Computed values

Task: estimate the r²SCAN shifted to the HSE06 gap result for KSi2P3 in C2/c.
Answer: refractive index at 589 nm (perpendicular to the ab plane) 3.01, refractive index at 589 nm (along b) 3.04 and refractive index at 589 nm (along a) 3.04

Q: What does r²SCAN give for CrPS4 in C2/m?
A: The mean spins with what they induce (Cr) is 2.77 μB.